{"formula": "gaseous Mo(CF3)F5", "case": "name: pentafluoro(trifluoromethyl)molybdenum", "xc": "ωB97X-D3(BJ)", "maximum bond angle θ(F-Mo-F) [deg]": 141}